{"formula": "CdGe2I6", "sg": "R-3", "xc": "r2SCAN+rVV10, without spin-orbit coupling, at 300 K", "density-of-states mass of the electrons [mₑ]": 2.45, "density-of-states mass of the holes [mₑ]": 6.37}
{"formula": "HgCd3As2Br2", "sg": "P2/m", "xc": "r2SCAN+rVV10", "density-of-states mass of the electrons [mₑ]": 0.19, "density-of-states mass of the holes [mₑ]": 0.98, "electrons' least distance to the next band, among the states near their edge [eV]": 1.11, "electron mass in the lightest direction [mₑ]": 0.11, "electron mass in the heaviest direction [mₑ]": 0.30, "distance from the electrons' edge to the other spin's [eV]": 0.00}
{"formula": "AlTeBr", "sg": "Pbca", "xc": "a calculation of effective masses (r2SCAN on HSE06+D3's structure, without spin-orbit coupling)", "density-of-states mass of the electrons [mₑ]": 2.15, "density-of-states mass of the holes [mₑ]": 4.88, "mean hole mass [mₑ]": 2.25, "electrons' least distance to the next band, among the states near their edge [eV]": 0.00, "electron mass in the lightest direction [mₑ]": 0.64, "electron mass in the heaviest direction [mₑ]": 1.27}
{"formula": "Li2AgPO4", "sg": "Pmn21", "xc": "a calculation of effective masses (r2SCAN on HSE06's structure, without spin-orbit coupling)", "density-of-states mass of the electrons [mₑ]": 0.51, "density-of-states mass of the holes [mₑ]": 4.69, "mean hole mass [mₑ]": 1.98, "electrons' least distance to the next band, among the states near their edge [eV]": 2.06, "electron mass in the lightest direction [mₑ]": 0.43, "electron mass in the heaviest direction [mₑ]": 0.60}
{"formula": "O1-NiO2", "sg": "P-3m1", "xc": "r2SCAN+U+rVV10, without spin-orbit coupling, at 300 K", "density-of-states mass of the electrons [mₑ]": 2.95, "density-of-states mass of the holes [mₑ]": 11.66}
{"formula": "defect chalcopyrite cadmium aluminum sulfide", "sg": "I-4, no. 82", "xc": "r2SCAN+rVV10", "density-of-states mass of the electrons [mₑ]": 0.30, "density-of-states mass of the holes [mₑ]": 9.26, "electrons' least distance to the next band, among the states near their edge [eV]": 0.43, "electron mass in the lightest direction [mₑ]": 0.27, "electron mass in the heaviest direction [mₑ]": 0.43, "distance from the electrons' edge to the other spin's [eV]": 0.00}
{"formula": "GaAlO3", "sg": "R3c", "xc": "DFT-r2SCAN", "density-of-states mass of the electrons [mₑ]": 0.36, "density-of-states mass of the holes [mₑ]": 6.98, "electrons' least distance to the next band, among the states near their edge [eV]": 3.05, "electron mass in the lightest direction [mₑ]": 0.35, "electron mass in the heaviest direction [mₑ]": 0.38, "distance from the electrons' edge to the other spin's [eV]": 0.00}
{"formula": "Hf2ON2", "sg": "P1, no. 1", "xc": "a calculation of effective masses (r2SCAN on HSE06's structure, without spin-orbit coupling)", "density-of-states mass of the electrons [mₑ]": 0.67, "density-of-states mass of the holes [mₑ]": 2.97, "mean hole mass [mₑ]": 1.93, "electrons' least distance to the next band, among the states near their edge [eV]": 0.65, "electron mass in the lightest direction [mₑ]": 0.62, "electron mass in the heaviest direction [mₑ]": 0.79}
{"formula": "stannic pyrophosphate (SnP2O7)", "sg": "P6_3/m, no. 176", "xc": "a calculation of effective masses (r2SCAN on HSE06's structure, without spin-orbit coupling)", "density-of-states mass of the electrons [mₑ]": 0.64, "density-of-states mass of the holes [mₑ]": 17.16, "mean hole mass [mₑ]": 15.30, "electrons' least distance to the next band, among the states near their edge [eV]": 0.58, "electron mass in the lightest direction [mₑ]": 0.58, "electron mass in the heaviest direction [mₑ]": 0.70}
{"formula": "KSbO(OH)4", "sg": "P-1, no. 2", "xc": "DFT-r2SCAN", "density-of-states mass of the electrons [mₑ]": 0.48, "density-of-states mass of the holes [mₑ]": 9.71, "electrons' least distance to the next band, among the states near their edge [eV]": 2.18, "electron mass in the lightest direction [mₑ]": 0.45, "electron mass in the heaviest direction [mₑ]": 0.54, "distance from the electrons' edge to the other spin's [eV]": 0.00}
{"formula": "RbNbS2 (rubidium niobium sulfide)", "sg": "P6_3/mmc, no. 194", "xc": "r2SCAN+rVV10, without spin-orbit coupling, at 300 K", "density-of-states mass of the electrons [mₑ]": 2.57, "density-of-states mass of the holes [mₑ]": 0.48}
{"formula": "GaAlSi2As2", "sg": "P6_3mc, no. 186", "xc": "r2SCAN+rVV10, without spin-orbit coupling, at 300 K", "density-of-states mass of the electrons [mₑ]": 2.61, "density-of-states mass of the holes [mₑ]": 1.36}
{"formula": "TlBiZr2Se6", "sg": "R-3", "xc": "r2SCAN, without spin-orbit coupling, at 300 K", "density-of-states mass of the electrons [mₑ]": 6.70, "density-of-states mass of the holes [mₑ]": 5.32}
{"formula": "Na2GeS3", "sg": "Cmc21", "xc": "DFT-r2SCAN", "density-of-states mass of the electrons [mₑ]": 3.00, "density-of-states mass of the holes [mₑ]": 2.61, "electrons' least distance to the next band, among the states near their edge [eV]": 0.00, "electron mass in the lightest direction [mₑ]": 1.16, "electron mass in the heaviest direction [mₑ]": 1.51, "distance from the electrons' edge to the other spin's [eV]": 0.00}
{"formula": "ZrNH", "sg": "F-43m, no. 216", "xc": "r2SCAN, without spin-orbit coupling, at 300 K", "density-of-states mass of the electrons [mₑ]": 2.92, "density-of-states mass of the holes [mₑ]": 5.26}
{"formula": "BiScO3", "sg": "R3c", "xc": "r2SCAN+rVV10, without spin-orbit coupling, at 300 K", "density-of-states mass of the electrons [mₑ]": 1.50, "density-of-states mass of the holes [mₑ]": 11.19}
{"formula": "LiSrYH4F2", "sg": "I4mm, no. 107", "xc": "DFT-r2SCAN", "density-of-states mass of the electrons [mₑ]": 2.11, "density-of-states mass of the holes [mₑ]": 1.32, "electrons' least distance to the next band, among the states near their edge [eV]": 0.83, "electron mass in the lightest direction [mₑ]": 0.59, "distance from the electrons' edge to the other spin's [eV]": 0.00, "electrons' distance to the next band at their edge [eV]": 0.83}
{"formula": "Ga3BN4", "sg": "Cm, no. 8", "xc": "a calculation of effective masses (r2SCAN on HSE06's structure, without spin-orbit coupling)", "density-of-states mass of the electrons [mₑ]": 0.28, "density-of-states mass of the holes [mₑ]": 1.13, "mean hole mass [mₑ]": 0.80, "electrons' least distance to the next band, among the states near their edge [eV]": 1.41, "electron mass in the lightest direction [mₑ]": 0.27, "electron mass in the heaviest direction [mₑ]": 0.31}
{"formula": "Cd2Hf(CN2)N2", "sg": "P-3m1, no. 164", "xc": "DFT-r2SCAN", "density-of-states mass of the electrons [mₑ]": 0.39, "density-of-states mass of the holes [mₑ]": 1.97, "electrons' least distance to the next band, among the states near their edge [eV]": 1.67, "electron mass in the lightest direction [mₑ]": 0.32, "electron mass in the heaviest direction [mₑ]": 0.47, "distance from the electrons' edge to the other spin's [eV]": 0.00}
{"formula": "Ag2ZnSiO4", "sg": "P2_1, no. 4", "xc": "DFT-r2SCAN", "density-of-states mass of the electrons [mₑ]": 0.40, "density-of-states mass of the holes [mₑ]": 9.75, "electrons' least distance to the next band, among the states near their edge [eV]": 3.07, "electron mass in the lightest direction [mₑ]": 0.30, "electron mass in the heaviest direction [mₑ]": 0.51, "distance from the electrons' edge to the other spin's [eV]": 0.00}
{"formula": "garnet-type calcium scandium germanate", "xc": "DFT-r2SCAN", "density-of-states mass of the electrons [mₑ]": 0.47, "density-of-states mass of the holes [mₑ]": 5.21, "electrons' least distance to the next band, among the states near their edge [eV]": 1.07, "electron mass in the lightest direction [mₑ]": 0.48, "electron mass in the heaviest direction [mₑ]": 0.48, "distance from the electrons' edge to the other spin's [eV]": 0.00}
{"formula": "MgZn2NF3", "sg": "P4/mmm, no. 123", "xc": "DFT-r2SCAN", "density-of-states mass of the electrons [mₑ]": 0.33, "density-of-states mass of the holes [mₑ]": 1.38, "electrons' least distance to the next band, among the states near their edge [eV]": 2.17, "electron mass in the lightest direction [mₑ]": 0.28, "electron mass in the heaviest direction [mₑ]": 0.47, "distance from the electrons' edge to the other spin's [eV]": 0.00}
{"formula": "Sr2Y3N3H4", "sg": "I4/mmm, no. 139", "xc": "DFT-r2SCAN", "density-of-states mass of the electrons [mₑ]": 0.59, "density-of-states mass of the holes [mₑ]": 1.65, "electrons' least distance to the next band, among the states near their edge [eV]": 0.92, "electron mass in the lightest direction [mₑ]": 0.19, "distance from the electrons' edge to the other spin's [eV]": 0.00, "electrons' distance to the next band at their edge [eV]": 1.01}
{"formula": "indium sesquiselenide (In2Se3)", "sg": "Cm, no. 8", "xc": "r2SCAN, without spin-orbit coupling, at 300 K", "density-of-states mass of the electrons [mₑ]": 0.50, "density-of-states mass of the holes [mₑ]": 2.91}
{"formula": "silver monochloride (AgCl)", "sg": "Pm-3m, no. 221", "experiment": "AgCl (Fm-3m): electron mass = 0.43 m_e", "xc": "r2SCAN+rVV10", "density-of-states mass of the electrons [mₑ]": 0.23, "density-of-states mass of the holes [mₑ]": 5.06, "electron mass in the lightest direction [mₑ]": 0.23, "electron mass in the heaviest direction [mₑ]": 0.23, "distance from the electrons' edge to the other spin's [eV]": 0.00, "holes' least distance to the next band, among the states near their edge [eV]": 0.00}
{"formula": "Sn4Ge4SeS7", "sg": "P2_1, no. 4", "xc": "DFT-r2SCAN", "density-of-states mass of the electrons [mₑ]": 0.53, "density-of-states mass of the holes [mₑ]": 0.74, "electrons' least distance to the next band, among the states near their edge [eV]": 0.02, "electron mass in the lightest direction [mₑ]": 0.30, "electron mass in the heaviest direction [mₑ]": 0.60, "distance from the electrons' edge to the other spin's [eV]": 0.00}
{"formula": "LiSb3O8", "sg": "P21/c", "xc": "DFT-r2SCAN", "density-of-states mass of the electrons [mₑ]": 0.33, "density-of-states mass of the holes [mₑ]": 15.35, "electrons' least distance to the next band, among the states near their edge [eV]": 0.91, "electron mass in the lightest direction [mₑ]": 0.32, "electron mass in the heaviest direction [mₑ]": 0.35, "distance from the electrons' edge to the other spin's [eV]": 0.00}
{"formula": "Sr2ScSbO6", "sg": "P2_1/c, no. 14", "xc": "DFT-r2SCAN", "density-of-states mass of the electrons [mₑ]": 0.73, "density-of-states mass of the holes [mₑ]": 8.65, "electrons' least distance to the next band, among the states near their edge [eV]": 0.00, "electron mass in the lightest direction [mₑ]": 0.62, "electron mass in the heaviest direction [mₑ]": 0.69, "distance from the electrons' edge to the other spin's [eV]": 0.00}
{"formula": "Sr2OCl2", "sg": "Ibam", "xc": "DFT-r2SCAN", "density-of-states mass of the electrons [mₑ]": 0.44, "density-of-states mass of the holes [mₑ]": 11.55, "electrons' least distance to the next band, among the states near their edge [eV]": 1.22, "electron mass in the lightest direction [mₑ]": 0.40, "electron mass in the heaviest direction [mₑ]": 0.49, "distance from the electrons' edge to the other spin's [eV]": 0.00}
{"formula": "K4BaZn6P6 (potassium barium zinc phosphide)", "sg": "P312, no. 149", "xc": "DFT-r2SCAN", "density-of-states mass of the electrons [mₑ]": 1.38, "density-of-states mass of the holes [mₑ]": 1.30, "electrons' least distance to the next band, among the states near their edge [eV]": 0.63, "electron mass in the lightest direction [mₑ]": 0.51, "electron mass in the heaviest direction [mₑ]": 0.79, "distance from the electrons' edge to the other spin's [eV]": 0.00}
{"formula": "LiZnGaO3 (lithium zinc gallium oxide)", "sg": "Cmc2_1, no. 36", "xc": "a calculation of effective masses (r2SCAN on HSE06's structure, without spin-orbit coupling)", "density-of-states mass of the electrons [mₑ]": 0.34, "density-of-states mass of the holes [mₑ]": 2.86, "mean hole mass [mₑ]": 1.29, "electrons' least distance to the next band, among the states near their edge [eV]": 2.19, "electron mass in the lightest direction [mₑ]": 0.31, "electron mass in the heaviest direction [mₑ]": 0.39}
{"formula": "Ag2HgGeS4", "sg": "I-42m, no. 121", "xc": "DFT-r2SCAN", "density-of-states mass of the electrons [mₑ]": 0.12, "density-of-states mass of the holes [mₑ]": 1.94, "electrons' least distance to the next band, among the states near their edge [eV]": 2.43, "electron mass in the lightest direction [mₑ]": 0.12, "electron mass in the heaviest direction [mₑ]": 0.17, "distance from the electrons' edge to the other spin's [eV]": 0.00}